First-principles data

WC+SOC gives TaVCo6 (P-6m2) (P = 4 GPa) a density of states within about 0.2 eV of the Fermi energy of 0.897 states/eV per atom. Experimentally, unstrained CsCdBr3 (RbNiCl3 type, P63/mmc) has a = 7.68, c = 6.73 Å (X-ray diffraction). Experimentally, unstrained CsCdBr3 (hexagonal, P63/mmc) has a density of 4.77 g/cm³. DFT-PBEsol gives CsCdBr3 (P63/mmc) (+0.5% uniaxial strain along [0001]) an a-axis lattice constant of 7.613 angstrom, a lattice parameter c of 6.738 angstrom, a density ρ of 4.763 g cm⁻³, a nearest-neighbor distance averaged over all atoms of 2.978 angstrom, a shortest Cd nearest-neighbour distance of 2.771 angstrom and a d_max from Cd to its first coordination shell of 2.771 angstrom. PET-OMat-S (machine-learned potential) gives RbLi2SrSe4 (I4mm) an elastic stiffness constant C44 of 12.03 GPa. DFT-PBEsol gives AuGaSTe (Fmmm) (using the InGaSTe cell parameters) a density of states within about 0.2 eV of the Fermi energy of 1.024 states/eV per atom. DFT-PBEsol gives a sheet of SnIn2Te4 (using the SnSc2Te4 cell parameters) a calculated energy gap of 0.00 eV. DFT (LDA) predicts that Al3AsSb2 (Imm2) (ε_biax = +2.4% in the (001) plane, all other strains zero) has a calculated energy gap of 0.92 eV. PBE+rVV10L predicts that WTiCGe (R3m) (on the lattice of WTiCSi) has a density of states within about 0.2 eV of the Fermi energy of 0.633 states/eV per atom and an average v_F of 4.399 10⁵ m/s. DFT (LDA) predicts that MnCoF2Cl2 (Cmmm) has a net spin moment of 0.33 μB/atom.